When gaseous TeMe(NCO)⁻ (doublet, anion of: (isocyanato)(methyl)tellurium) is calculated with ωB97X-D3(BJ), the Te-C distance (center to ligand) is 2.131 Å, the Te-N distance is 2.652 Å and the C-Te-N angle is 77 degrees.